Calculated properties

At the rev-vdW-DF2 level, CH$_{2}$CH$_{2}$I on EtCp-precovered Ir(111) (1.9 EtCp/nm²) (simulation cell of 1.61 nm² in the surface plane) (remark: this method missed its lab check on clean surfaces) shows a reaction energy to form it from the gases CH$_{4}$, HI and H$_{2}$ of 0.69 eV. At the optB88-vdW//rev-vdW-DF2 level, SiH3SiH2 adsorbed on Ni-terminated δ-Ni2Si(100) (axes b < a < c) precovered with 22.9 Ni per nm² (simulation cell of 1.05 nm² in the surface plane) (remark: the same calculation in rev-vdW-DF2 missed its lab check on clean surfaces; a pose with a barely broken bond is lower; an adsorbed state may be short-lived) shows a formation energy referenced to gas-phase SiH$_{4}$ and H$_{2}$ of -2.65 eV. At the optB88-vdW//rev-vdW-DF2 level, Cu(dmap) adsorbed on Al/Cu-terminated η2-CuAl(001) (axes b < c < a) (dmap: 1-dimethylamino-2-propoxide) (remark: the same calculation in rev-vdW-DF2 missed its lab check) shows a formation energy E$_{f}$ with respect to solid copper and gaseous CH$_{4}$, H$_{2}$O, NH$_{3}$ and H$_{2}$ of 2.44 eV. At the r2SCAN+rVV10//rev-vdW-DF2 level, CH2 adsorbed on Rh(111) precovered with 1.9 (Cp) per nm² (1.57 nm² cell) (remark: the same calculation in rev-vdW-DF2 missed its lab check on clean surfaces; the slab's lower magnetic state isn't used) shows a formation energy referenced to gas-phase CH$_{4}$ and H$_{2}$ of 0.72 eV. At the optB88-vdW//rev-vdW-DF2 level, Ta(CH2)(CH3) adsorbed on N-terminated ε-TaN(10-11) (remark: the same calculation in rev-vdW-DF2 missed its lab check; some starts fell apart, so it may be short-lived) shows a formation energy w.r.t. Ta(s) + CH$_{4}$(g) + H$_{2}$(g) of 0.62 eV. At the r2SCAN level, interstitial H near the a-Al$_{2}$O$_{3}$/a-Si$_{3}$N$_{4}$ interface (depth of 3.8 Å in amorphous Si$_{3}$N$_{4}$ from interface 2, 1 N neighbor(s) in charge state +1, 1 Si neighbor(s) in charge state -1, E$_{F}$ = E$_{VBM}$ of a-Si$_{3}$N$_{4}$, referenced to molecular H$_{2}$) (remark: one site in one model; not converged with the cell's size; its depth differs with its charge; not checked against measurements) shows a formation energy (q = -1) of 1.21 eV. According to HSE06, Ga on Al's site near the interface of amorphous Al2O3 on amorphous In3GaZn2O8 (0.5 Å into the amorphous Al2O3 from interface 1, at a site bonded to 4 O, Fermi level at the VBM of amorphous In3GaZn2O8, against α-Ga and fcc Al) (remark: one site in one model; a hybrid's energy for a metal is a doubtful reference; not checked against measurements) has a formation energy (q = 0) of 2.93 eV. At the optB88-vdW//rev-vdW-DF2 level, CH3CH2CH2CH2 adsorbed on Si/Ti-terminated C54-TiSi2(131) (axes a < b < c) (remark: the same calculation in rev-vdW-DF2 missed its lab check) shows a formation energy referenced to gas-phase CH$_{4}$ and H$_{2}$ of 1.60 eV. According to HISS, interstitial H near the interface of nitrided SiO2 on Si0.75Ge0.25(110) strained to Si (0.5 Å into the amorphous SiO2 from interface 1, bonded to 1 N at charge +1, bonded to 1 Si at charge -1, Fermi level at the VBM of Si0.75Ge0.25, against H2 molecules) (remark: one site in one model; not checked against measurements) has a formation energy (q = +1) of -0.32 eV and a formation energy (q = -1) of 2.19 eV. At the RPBE//rev-vdW-DF2 level, CHOH surface species on a Ni$_{2}$Al$_{3}$(10-11) slab with aluminum termination (remark: the same calculation in rev-vdW-DF2 missed its lab check) shows a reaction energy to form it from the gases CH$_{4}$, H$_{2}$O and H$_{2}$ of 1.61 eV. According to RPBE//rev-vdW-DF2, SiH2Cl adsorbed on Si-terminated Mo3Si(110) precovered with 3.0 CO per nm² (1.35 nm² cell) (remark: the same calculation in rev-vdW-DF2 missed its lab check on clean surfaces) has a reaction energy to form it from the gases SiH$_{4}$, HCl and H$_{2}$ of -1.26 eV and a weakening of adsorption relative to the clean surface (positive if weaker) of 0.09 eV. According to optB88-vdW//rev-vdW-DF2, Al(CH3)2 adsorbed on Al-terminated θ-CuAl2(001) precovered with 1.1 iPr-amd per nm² (1.83 nm² cell, iPr-amd: N,N'-diisopropylacetamidinate) (remark: the same calculation in rev-vdW-DF2 missed its lab check on clean surfaces) has a formation energy w.r.t. Al(s) + CH$_{4}$(g) + H$_{2}$(g) of 0.59 eV. At the r2SCAN+rVV10//rev-vdW-DF2 level, SiCl$_{3}$ on Si-terminated TaSi$_{2}$(10-12) with 7.9 preadsorbed Si atoms per nm² (simulation cell of 1.53 nm² in the surface plane) (remark: the same calculation in rev-vdW-DF2 missed its lab check on clean surfaces) shows a reaction energy to form it from the gases HCl, SiH$_{4}$ and H$_{2}$ of -3.13 eV and a weakening of adsorption relative to the clean surface (positive if weaker) of 0.23 eV. According to rev-vdW-DF2, CH$_{3}$CCHCCH$_{2}$ on Al-terminated RuAl(100) with 7.4 preadsorbed Al atoms per nm² (simulation cell of 1.07 nm² in the surface plane) (remark: this method missed its lab check on clean surfaces) has a formation energy referenced to gas-phase CH$_{4}$ and H$_{2}$ of 4.71 eV and a weakening of adsorption relative to the clean surface (positive if weaker) of -0.39 eV. At the optB88-vdW//rev-vdW-DF2 level, SiH$_{3}$SiH$_{2}$SiH$_{2}$ adsorbed on Si-terminated PtSi(011) (axes b < a < c) precovered with 6.3 Cl per nm² (simulation cell of 1.58 nm² in the surface plane) (remark: the same calculation in rev-vdW-DF2 missed its lab check on clean surfaces) shows a formation energy referenced to gas-phase SiH$_{4}$ and H$_{2}$ of 0.10 eV and a weakening of adsorption relative to the clean surface (positive if weaker) of 1.18 eV. At the rev-vdW-DF2 level, HCO(ads) on Br-precovered Mo(110) with an Br areal density of 6.2 × 10^14 cm⁻² (simulation cell of 1.12 nm² in the surface plane) (remark: this method missed its lab check on clean surfaces) shows a reaction energy to form it from the gases CH$_{4}$, H$_{2}$O and H$_{2}$ of 0.56 eV and a weakening of adsorption relative to the clean surface (positive if weaker) of 0.37 eV. At the HSE06 level, Ga substituting for Si near the Si$_{3}$N$_{4}$/Al$_{0.25}$Ga$_{0.75}$N interfaces on both polar faces (5.6 Å into the amorphous Si3N4 from interface 1, the metal face, (0001), of Al0.25Ga0.75N against Si3N4, at a site bonded to 4 N, Fermi level at the VBM of Al0.25Ga0.75N, against α-Ga and Si) (remark: one site in one model; a hybrid's energy for a metal is a doubtful reference; not checked against measurements) shows a formation energy (q = 0) of 1.86 eV and a formation energy (q = -1) of 3.49 eV. At the HSE06 level, an O vacancy near the interface of SiO2 on Si3N4 (model 2) (with the Fermi level at the a-Si$_{3}$N$_{4}$ VBM and O$_{2}$ molecules as reference state, 1.3 Å into a-SiO$_{2}$ from interface 1, 2 silicon neighbors) (remark: one site in one model; includes a wider rearrangement of the stack; not checked against measurements) shows a formation energy (q = -1) of 9.17 eV and a formation energy (q = -2) of 12.95 eV. At the r2SCAN level, an O vacancy near the interface of HfO2/SiO2 on Si(001) (2.3 Å into the amorphous SiO2 from interface 3, the second interface of SiO2 with HfO2, at a site bonded to 2 Si, Fermi level at the VBM of Si, against O2 molecules) (remark: one site in one model; not checked against measurements) shows a formation energy (q = 0) of 5.86 eV. According to RPBE//rev-vdW-DF2, the Ti(CH$_{3}$) adsorbate on the Al termination of Al$_{3}$Ti(110) with an existing Al(CH$_{3}$) adlayer (5.7 Al(CH$_{3}$) nm⁻²) (simulation cell of 1.4 nm² in the surface plane) (remark: the same calculation in rev-vdW-DF2 missed its lab check on clean surfaces; the layer has a lower arrangement that the search missed; the search may have missed a lower arrangement of the layer) has a formation energy w.r.t. Ti(s) + CH$_{4}$(g) + H$_{2}$(g) of 0.82 eV and a weakening of adsorption relative to the clean surface (positive if weaker) of -0.15 eV. According to r2SCAN+rVV10//rev-vdW-DF2, ring fragment cyclo[C(CH$_{3}$)(SiI$_{2}$)CHCHCHCH] on Si-terminated ZrSi$_{2}$(021), axes c < a < b (remark: the same calculation in rev-vdW-DF2 missed its lab check; some starts fell apart, so it may be short-lived) has a formation energy ΔE$_{f}$ with respect to gaseous CH$_{4}$, SiH$_{4}$, HI and H$_{2}$ of 4.33 eV. At the r2SCAN level, interstitial O near the a-Al$_{2}$O$_{3}$/a-InGa$_{3}$Zn$_{2}$O$_{8}$ interface (6.9 Å inside a-InGa$_{3}$Zn$_{2}$O$_{8}$ from interface 2, coordinated by 2 O (q = +2) or by 1 Ga and 2 In (q = -2), E$_{F}$ = E$_{V}$ of a-InGa$_{3}$Zn$_{2}$O$_{8}$, O$_{2}$ molecule reference) (remark: one site in one model; not checked against measurements) shows a formation energy (q = +2) of 0.19 eV, a formation energy (q = +1) of 0.40 eV and a formation energy (q = 0) of 1.12 eV. According to HSE06, H at an interstitial site in amorphous In-Ga-Sn oxide (In:Ga:Sn = 1:1:1 at. ratio) (site average, E$_{F}$ at the conduction-band edge, referenced to ½H$_{2}$) (remark: a learned potential made the glass; not checked against measurements; some of its traps are shallow in r2SCAN, and may ionise in a larger cell) has a defect formation energy, q = -1 of 0.24 eV. At the RPBE//rev-vdW-DF2 level, CHOH(ads) on O-precovered Ru(0001) with an O areal density of 9.8 × 10^14 cm⁻² (simulation cell of 1.02 nm² in the surface plane) (remark: the same calculation in rev-vdW-DF2 missed its lab check on clean surfaces) shows a reaction energy to form it from the gases CH$_{4}$, H$_{2}$O and H$_{2}$ of 2.12 eV. According to r2SCAN, interstitial H near the interface of HfO2 on Ge(001) (1.4 Å into the amorphous HfO2 from interface 2, the lower (001) face of Ge against HfO2, bonded to 1 O at charge +1, bonded to 2 Hf at charge -1, Fermi level at the VBM of Ge, against H2 molecules) (remark: one site in one model; includes a wider rearrangement of the stack; its depth differs with its charge; not checked against measurements) has a formation energy (q = -1) of 2.44 eV. According to r2SCAN, a Si vacancy near the interface of SiO2 on relaxed Si0.5Ge0.5(001) (1.8 Å into the Si0.5Ge0.5 from interface 2, at a site bonded to 1 Ge + 1 O + 2 Si, Fermi level at the VBM of Si0.5Ge0.5, against Si) (remark: one site in one model; the defect moves or rebonds away from this site; not checked against measurements) has a formation energy (q = +2) of 3.40 eV. According to rev-vdW-DF2, Hf(cyclo[CCHCHCHCH])(NH)Cl adsorbed on Hf/N-terminated HfN(100) (remark: this method missed its lab check) has a formation energy E$_{f}$ with respect to solid hafnium and gaseous CH$_{4}$, HCl, NH$_{3}$ and H$_{2}$ of 0.26 eV. According to HISS, In replacing Hf near the interface of an amorphous HfO$_{2}$ layer on amorphous InGaZn$_{4}$O$_{7}$ (1.1 Å inside a-HfO$_{2}$ from interface #2, 6 oxygen neighbours, Fermi level at the amorphous InGaZn$_{4}$O$_{7}$ VBM, relative to bulk tetragonal In and hcp Hf) (remark: one site in one model; not converged with the cell's size; a hybrid's energy for a metal is a doubtful reference; not checked against measurements) has a formation energy (q = -1) of 9.56 eV. According to r2SCAN, one Cl atom replacing one O atom in a-InGaZnO$_{4}$ cooled at a rate of 270 K ps⁻¹ (O site with d(O–Ga) = 1.87 Å, d(O–Zn) = 2.03, 2.05 Å and d(O–In) = 2.26 Å in the defect-free cell, ε$_{F}$ at CBM, μ = ½E(Cl$_{2}$) and ½E(O$_{2}$)) (remark: a learned potential made the glass; not checked against measurements; one site in one model; includes a lasting rearrangement of the glass) has a defect formation energy, q = +1 of 1.08 eV. According to HISS, a vacancy on the Si site near the SiO$_{2}$-on-4H-SiC(11-20) interface (2.3 Å into the 4H-SiC from interface 1, at a site bonded to 4 C, Fermi level at the VBM of 4H-SiC, against Si) (remark: one site in one model; not checked against measurements) has a formation energy (q = -2) of 13.00 eV and a formation energy (q = -3) of 16.62 eV. According to r2SCAN, an In vacancy near the interface of Al2O3 on In-terminated InP(001) (0.2 Å into the InP from interface 1, the upper cation-terminated (001) face of InP against Al2O3, at a site bonded to 3 O + 2 P, Fermi level at the VBM of InP, against tetragonal In) (remark: one site in one model; a charge may be bound only by the small cell; not checked against measurements) has a formation energy (q = -2) of 5.04 eV. At the r2SCAN+rVV10//rev-vdW-DF2 level, SiH2Cl adsorbed on Si-terminated tetragonal MoSi2(112) precovered with 16.9 F per nm² (1.24 nm² cell) (remark: the same calculation in rev-vdW-DF2 missed its lab check on clean surfaces; the surface itself rearranges; the layer rearranges into a higher form than its reference, and a lower one may exist; the layer has a lower arrangement that the search missed; may include a further rebuilding of the surface) shows a reaction energy to form it from the gases SiH$_{4}$, HCl and H$_{2}$ of -0.10 eV.